Calculated properties

Co2Cu [P-3m1] (-1% biaxial strain in the (0001) plane) was studied in PBEsol, where its DOS within ~0.2 eV of E$_F$ equals 0.764 states/eV per atom, its ⟨v$_F$⟩ equals 3.666 10⁵ m/s, its spin polarization near E$_F$ equals -55.89 %, its highest spin moment of any atom equals 1.551 Bohr magnetons and its average in-plane stress (tensile positive) equals -4.850 GPa.
Pb$_2$TiSnO$_6$ [I4mm] ((001) biaxial strain, ε = -1.5%) was studied in PBEsol, where its out-of-plane strain ε$_⊥$ for the (001) orientation equals 2.152 %.